Computed values

low-density a-InGaZnO4 model with ρ = 5.24 g·cm⁻³, O atom (bonded to 1 In and 2 Ga; 2.97 Å from the defect) at an O vacancy (charge +2; the missing O was bonded to 2 Ga and 1 Zn; nearest metals Zn at 1.7 Å, Ga at 2.6 Å, Ga at 2.8 Å, Ga at 3.6 Å and Ga at 3.7 Å); HSE06 on r2SCAN geometries (remark: such values missed their lab check; a learned potential made the glass; includes a lasting rearrangement of the glass); quadrupole coupling C_Q of ¹⁷O: 6.14 MHz